compound; space group; system; theory; d(Ga–N) of the most stretched bond at shear strain γ = 31.5% [Å]
GaN; P63mc; ordered alloy with Sc on 1 of 6 Ga sites, wurtzite structure, neutral Ga5ScN6 cell of symmetry P31m, in shear on (10-10) along [-12-10], other stresses relaxed; DFT-r2SCAN; 2.074